First-principles data

- the gas-phase ion-pair formation e⁻ + pyrazole → C3H3N2⁺ (SMILES C1=C[N]N=C1) + H⁻ + e⁻: PBE0-D3(BJ)//ωB97X-D3(BJ) (remark: not checked against measurements) thermochemical threshold energy at 0 K 13.43 eV